Calculated properties

CsGaO2 (No. 65) was studied in r²SCAN, where its crystal density equals 4.54 g/cm^3, its E_hull (compound itself excluded from the hull) equals 31 meV per atom and its cohesive energy of the solid equals 4.26 eV/atom.
Within r²SCAN, LuCoAl5 (P4/mmm) is found to have a mean atomic volume of 16 A^3/atom.
Measurements on CdSb (Pbca) find a hole mass of 0.1 m_e (300 K). Within r2SCAN+rVV10, CdSb (No. 61) is found to have a maximum eigenvalue of the hole effective-mass tensor of 0.56 mₑ, an energy separation to the next band at the valence band maximum of 0.26 eV, a minimum energy separation to the next conduction band for states near the CBM of 0.28 eV, a smallest energy separation to the next band among states near the valence band maximum of 0.00 eV, a larger of the average electron and hole effective masses of 0.23 mₑ and a contrast between the preferred directions of electrons and holes of 4.0.
Within HSE06, CdO6Rb2Se2 (No. 166) is found to have an optical permittivity ε_opt of 2.88, a lowest Γ-point optical vibrational wavenumber of 63 cm⁻¹ and a max. Gamma-point phonon frequency (incl. LO/TO splitting) of 841 cm⁻¹.